Relaxed structures from a DFT study of N on O's site next to Zr on La's site in La2O3 (P-3m1); at a 4-fold site of O

They can include metastable forms, forms that only their symmetry keeps from distorting, and reference structures, such as a clean host or a free molecule. Many lattices were held, and may come from another functional. Learned potentials proposed many of the starting structures, and made any amorphous part.

A supercell with the defect (27 La, 1 N, 41 O and 1 Zr atoms, charge +3, net moment 1 μB), relaxed in r2SCAN:
70
Lattice="9.8381 -3.408 0 1.9676 -10.224 -6.127 -1.9676 10.224 -6.127" pbc="T T T"
La 5.91 -1.107 -10.751
La -0.017 2.299 -10.753
La 7.872 -4.569 -10.733
La 2.091 -1.192 -10.74
O 9.85 -5.663 -10.213
O 1.925 1.089 -10.223
O 5.951 1.146 -10.152
O 3.989 -2.301 -10.087
O 7.849 -2.293 -10.103
O 1.993 -1.164 -8.353
O 3.889 2.193 -8.366
O 5.904 -7.979 -8.264
O 9.817 -7.956 -8.287
O 7.869 -4.557 -8.283
O 5.894 -1.101 -8.32
O 0 2.278 -8.333
O 3.924 -4.515 -8.239
O 7.861 2.292 -8.237
La 5.889 -5.704 -7.67
La 9.854 -5.684 -7.687
La 7.858 -2.251 -7.695
La 1.933 1.087 -7.675
La -0.016 4.538 -7.653
La 7.858 -9.12 -7.622
La 1.971 -5.614 -7.586
La 3.957 -2.219 -7.593
La 5.865 1.143 -7.643
La 3.789 4.393 -7.567
La 7.923 4.517 -7.491
N 4.817 6.636 -6.865
O 9.946 -10.526 -6.363
O 1.957 3.378 -6.158
O 5.842 3.432 -6.231
O -0.024 6.837 -6.18
O 5.965 -10.275 -6.139
O 3.989 -6.755 -6.086
O 7.905 -6.744 -6.081
O 9.824 -3.419 -6.098
O 1.846 -3.293 -6.051
O 3.882 0.006 -6.134
O 3.689 6.682 -6.095
O 5.978 -3.335 -6.045
O 7.87 -0.132 -6.013
La 7.855 -4.527 -4.833
La 5.903 -7.929 -4.64
La 3.962 -4.552 -4.576
La 1.927 -1.127 -4.57
La 3.919 2.207 -4.591
La 7.848 2.22 -4.597
La -0.009 2.252 -4.622
La 9.816 -7.784 -4.532
La 5.981 -1.205 -4.541
La 1.904 5.628 -4.545
O 1.913 -5.652 -4.017
O 3.917 4.525 -3.974
O 3.944 -2.238 -3.924
O 1.947 1.139 -3.906
O 5.89 1.081 -3.923
O -0.031 4.549 -3.938
O 6.013 -5.628 -3.84
O 9.667 -5.563 -3.721
O 7.973 -2.436 -3.611
O 3.892 -4.564 -2.191
O -0.003 2.371 -2.191
O 6.09 -1.212 -2.064
O 1.96 -1.133 -2.092
La 3.92 -2.256 -1.547
Zr 8.068 -1.942 -1.548
La 1.932 1.152 -1.496
O 9.463 -3.208 -0.454

A supercell with the defect (27 La, 1 N, 41 O and 1 Zr atoms, charge +3, net moment 1 μB), relaxed in HSE06:
70
Lattice="9.8381 -3.408 0 1.9676 -10.224 -6.127 -1.9676 10.224 -6.127" pbc="T T T"
La 7.87 -4.574 -10.727
La 2.094 -1.195 -10.725
La 5.902 -1.095 -10.729
La -0.024 2.297 -10.743
O 9.846 -5.667 -10.221
O 1.919 1.085 -10.228
O 3.99 -2.3 -10.071
O 7.84 -2.295 -10.106
O 5.948 1.156 -10.147
O 1.988 -1.167 -8.352
O 3.88 2.195 -8.375
O 5.904 -7.981 -8.265
O 9.812 -7.962 -8.291
O 7.865 -4.561 -8.295
O 5.891 -1.093 -8.308
O -0.006 2.274 -8.333
O 3.923 -4.51 -8.23
O 7.865 2.283 -8.229
La 5.888 -5.706 -7.678
La 9.847 -5.689 -7.689
La 7.854 -2.258 -7.7
La 1.933 1.084 -7.683
La 5.853 1.158 -7.654
La -0.01 4.532 -7.664
La 7.852 -9.131 -7.639
La 1.968 -5.616 -7.599
La 3.954 -2.208 -7.597
La 3.777 4.389 -7.566
La 7.944 4.504 -7.489
N 4.809 6.616 -6.864
O 9.954 -10.544 -6.369
O 3.851 0.024 -6.154
O 1.96 3.385 -6.171
O 5.833 3.421 -6.243
O -0.02 6.858 -6.189
O 5.981 -10.293 -6.134
O 3.997 -6.749 -6.084
O 7.908 -6.721 -6.073
O 9.807 -3.428 -6.09
O 3.688 6.711 -6.112
O 1.809 -3.284 -6.046
O 6.003 -3.332 -6.036
O 7.881 -0.154 -5.981
La 7.857 -4.531 -4.82
La 5.895 -7.923 -4.634
La 3.964 -4.557 -4.563
La 1.923 -1.126 -4.567
La 3.915 2.202 -4.584
La 7.846 2.212 -4.583
La -0.019 2.253 -4.614
La 9.817 -7.774 -4.518
La 5.997 -1.216 -4.529
La 1.909 5.634 -4.53
O 1.914 -5.655 -4.014
O 3.912 4.526 -3.976
O 3.943 -2.239 -3.935
O 1.944 1.142 -3.908
O 5.885 1.08 -3.928
O -0.023 4.559 -3.937
O 6.004 -5.63 -3.836
O 9.672 -5.569 -3.708
O 7.975 -2.435 -3.602
O 3.886 -4.563 -2.195
O -0.007 2.374 -2.196
O 6.092 -1.207 -2.076
O 1.965 -1.125 -2.1
La 3.919 -2.25 -1.56
Zr 8.071 -1.947 -1.543
La 1.922 1.153 -1.516
O 9.458 -3.203 -0.474

A supercell with the defect (27 La, 1 N, 41 O and 1 Zr atoms, charge +3, net moment 1 μB), relaxed in PBEsol:
70
Lattice="9.8381 -3.408 0 1.9676 -10.224 -6.127 -1.9676 10.224 -6.127" pbc="T T T"
La 7.879 -4.57 -10.731
La 2.092 -1.193 -10.724
La 5.904 -1.106 -10.736
La -0.015 2.305 -10.739
O 9.851 -5.676 -10.21
O 1.926 1.088 -10.216
O 3.984 -2.296 -10.057
O 7.851 -2.29 -10.098
O 5.937 1.149 -10.145
O 1.985 -1.164 -8.355
O 3.881 2.215 -8.378
O 5.903 -7.982 -8.268
O 9.805 -7.969 -8.294
O 7.868 -4.56 -8.299
O 5.895 -1.097 -8.316
O -0.002 2.281 -8.336
O 3.923 -4.513 -8.229
O 7.862 2.28 -8.237
La 5.892 -5.706 -7.678
La 9.85 -5.694 -7.69
La 7.86 -2.257 -7.699
La 1.943 1.09 -7.682
La 5.844 1.158 -7.659
La -0.004 4.539 -7.665
La 7.85 -9.143 -7.638
La 1.962 -5.624 -7.599
La 3.953 -2.204 -7.6
La 3.785 4.409 -7.566
La 7.947 4.499 -7.491
N 4.801 6.658 -6.805
O 9.955 -10.539 -6.376
O 3.849 0.039 -6.186
O 1.967 3.402 -6.173
O 5.831 3.418 -6.236
O -0.019 6.86 -6.203
O 5.976 -10.31 -6.146
O 3.994 -6.752 -6.075
O 7.904 -6.718 -6.068
O 9.807 -3.427 -6.088
O 1.796 -3.282 -6.05
O 3.65 6.688 -6.09
O 6.013 -3.329 -6.034
O 7.884 -0.159 -5.967
La 7.861 -4.531 -4.829
La 5.895 -7.913 -4.636
La 3.966 -4.555 -4.572
La 1.916 -1.13 -4.575
La 3.918 2.207 -4.588
La 7.839 2.204 -4.583
La -0.02 2.251 -4.615
La 9.813 -7.778 -4.522
La 6.005 -1.226 -4.532
La 1.907 5.632 -4.526
O 1.917 -5.652 -4.008
O 3.916 4.528 -3.971
O 3.941 -2.237 -3.943
O 1.948 1.141 -3.911
O 5.881 1.069 -3.921
O -0.028 4.555 -3.927
O 6.001 -5.625 -3.84
O 9.678 -5.575 -3.717
O 7.977 -2.431 -3.612
O 3.891 -4.559 -2.207
O 0.002 2.366 -2.194
O 6.085 -1.222 -2.075
O 1.961 -1.128 -2.117
La 3.91 -2.251 -1.563
Zr 8.069 -1.959 -1.539
La 1.926 1.147 -1.519
O 9.457 -3.232 -0.479

A supercell with the defect (27 La, 1 N, 41 O and 1 Zr atoms, charge +3, net moment 1 μB), relaxed in RPBE:
70
Lattice="9.8381 -3.408 0 1.9676 -10.224 -6.127 -1.9676 10.224 -6.127" pbc="T T T"
La -0.018 2.298 -10.752
La 7.872 -4.569 -10.735
La 2.087 -1.192 -10.744
La 5.906 -1.094 -10.742
O 9.849 -5.662 -10.215
O 1.921 1.088 -10.23
O 5.953 1.153 -10.151
O 3.993 -2.304 -10.097
O 7.845 -2.29 -10.109
O 1.993 -1.166 -8.355
O 3.887 2.184 -8.366
O 5.903 -7.977 -8.262
O 9.816 -7.954 -8.285
O 7.866 -4.556 -8.284
O 5.892 -1.1 -8.312
O -0.001 2.277 -8.331
O 3.924 -4.511 -8.239
O 7.862 2.291 -8.235
La 5.887 -5.703 -7.671
La 9.852 -5.683 -7.685
La 7.858 -2.251 -7.694
La 1.931 1.083 -7.672
La -0.016 4.539 -7.651
La 7.857 -9.12 -7.622
La 1.971 -5.609 -7.586
La 3.955 -2.217 -7.59
La 5.866 1.147 -7.636
La 3.792 4.382 -7.565
La 7.915 4.518 -7.489
N 4.858 6.58 -6.905
O 9.939 -10.514 -6.36
O 1.954 3.372 -6.155
O 5.847 3.409 -6.232
O -0.027 6.838 -6.179
O 5.967 -10.27 -6.137
O 3.998 -6.745 -6.08
O 7.904 -6.738 -6.078
O 9.824 -3.421 -6.099
O 1.839 -3.288 -6.052
O 3.875 0.001 -6.133
O 3.731 6.713 -6.121
O 5.977 -3.337 -6.039
O 7.871 -0.139 -6.009
La 7.852 -4.527 -4.827
La 5.901 -7.927 -4.642
La 3.966 -4.556 -4.572
La 1.925 -1.129 -4.57
La 3.918 2.203 -4.591
La 7.846 2.221 -4.598
La -0.01 2.251 -4.624
La 1.905 5.627 -4.551
La 9.816 -7.78 -4.532
La 5.982 -1.207 -4.542
O 1.912 -5.651 -4.019
O 3.916 4.525 -3.982
O 3.942 -2.24 -3.925
O 1.947 1.135 -3.908
O 5.888 1.08 -3.927
O -0.028 4.552 -3.943
O 6.016 -5.63 -3.832
O 9.658 -5.56 -3.713
O 7.974 -2.437 -3.612
O 3.892 -4.566 -2.183
O 0.01 2.376 -2.19
O 6.081 -1.208 -2.065
O 1.958 -1.133 -2.088
La 3.919 -2.255 -1.547
Zr 8.066 -1.936 -1.545
La 1.933 1.15 -1.494
O 9.474 -3.207 -0.441
